{"formula": "Pb1 S3 Se3 Zn5", "sg": "Cm, monoclinic", "xc": "r²SCAN", "volume [Å³/atom]": 23.3}